First-principles data

- hexagonal close-packed iridium, point defect Pt_{Ir}, substitution level 1/36: DFT-r2SCAN average DOS within approximately ±0.4 eV of the Fermi level 1.130 states/eV per atom
- BaO6RuSrZr [F-43m, No. 216]: LAK average DOS within approximately ±0.4 eV of the Fermi level 0.231 states/eV per atom, spin polarization P close to the Fermi level -99.85 %, maximum atom-resolved spin moment 1.502 μ_B
- C3GeSi4 [P-43m, No. 215]: revTPSS (remark: doubtful) average DOS within approximately ±0.4 eV of the Fermi level 0.106 states/eV per atom
- C2HfNb [P3m1, No. 156], point defect Si_{C}, substitution level 1/18: DFT-r2SCAN average DOS within approximately ±0.4 eV of the Fermi level 0.359 states/eV per atom
- MoSi2-type Ni2Ta: DFT-PBEsol average DOS within approximately ±0.4 eV of the Fermi level 0.486 states/eV per atom
- C2MoTa [P-6m2, No. 187]: DFT-r2SCAN average DOS within approximately ±0.4 eV of the Fermi level 0.479 states/eV per atom
- Ca2Sc2CP2 [P-6m2]: SCAN average DOS within approximately ±0.4 eV of the Fermi level 0.134 states/eV per atom
- HfMoN2 [P-6m2, No. 187]: DFT-PBE average DOS within approximately ±0.4 eV of the Fermi level 0.571 states/eV per atom